Simulation summary

Compound	Symmetry	Case	Theory	Remark	Result
(100) B2 TaRu surface	No. 221	top layer half a plane of Ru, then Ta	r²SCAN	-	mean tensile surface stress (τ11 + τ22)/2 3.1 N/m
trigonal NiO2	No. 164	-	r2SCAN+U+rVV10	-	geometric thickness of one layer (without vdW radii) 1.89 angstrom; strain ε of the layer when freed from the bulk -0.2 %; center-to-center distance between adjacent layers in the bulk 4.35 angstrom; shortest interlayer contact 2.93 angstrom
tetragonal AgZn2AlSe4	No. 121	ytterbium atom occupying a silver lattice site, in the growth limit that most favours this defect	r2SCAN with HSE06 band edges	-	energy of formation for net charge +2 with the electron chemical potential at the VBM -0.21 eV; energy of formation for net charge -1 with the electron chemical potential at the VBM 5.35 eV
(10-11) corundum-type Mg4Ta2O9 surface	No. 165	top layer O (out of 3 O), then Mg (out of Mg2Ta), O (out of 3 O), 2 O (out of 3 O), MgTa (out of Mg2Ta), 2 O (out of 3 O) and Mg2Ta, from the bulk band edges	HSE06	-	electron affinity 1.95 eV
cubic GaSb	-	silicon atom occupying an antimony lattice site next to a beryllium atom occupying a gallium lattice site	r²SCAN	-	lowest energy found at a separation of 5.09 Å relative to the nearest-neighbor pair (charge state -2) -0.30 eV
monoclinic ordered SiSe0.5S1.5	No. 8	interstitial hydrogen	DD-RSH-CAM	-	(−/+) CTL above the VBM 2.65 eV; (−/+) CTL below the CBM 1.81 eV
triclinic ordered Ge0.1875Si0.8125	No. 1	germanium monovacancy, 1a site, fractional coordinates 0.5, 0.82, 0.06, growth limit where the defect forms most readily	r2SCAN with HSE06 band edges	further charges may be stable	midgap formation energy 3.68 eV
(010) orthorhombic Y7Ru2Te2 surface	No. 44	top layer half a plane of YTe2, then Y	r²SCAN	-	displacement of surface yttrium atoms away from the middle of the slab -0.42 angstrom; displacement of surface tellurium atoms away from the middle of the slab 0.00 angstrom